PET-MAD-S 1.6 (machine-learned potential) run on Al₆HfSc₂Zr₃ [P1, No. 1] finished: E_rel (reference: Imm2 ordering, 33% unlike pairs) = -2.352 meV per atom